First-principles data

Crystal	Case	Method	Remark	net growth per cycle (GPC) of Ru at 100 °C [atoms/nm²]	net growth per cycle (GPC) of Ru at 200 °C [atoms/nm²]	net growth per cycle (GPC) of Ru at 300 °C [atoms/nm²]
plasma-free ALD of Ru metal on Ru(0001) with [RuCl₂(CO)₃]2 and (CH₃)₃CNH₂	doses: 10 Pa for 2 s then 100 Pa for 10 s, with 5 s purges	a mean-field microkinetic model on r²SCAN+rVV10//rev-vdW-DF2 (worse than guessing on published processes)	this model missed its lab check; the model has no sink for the precursor's carbon, so any that stays limits growth; no growth of Ru; that may be false, as this functional puts deposition too far uphill	0.00	0.00	0.026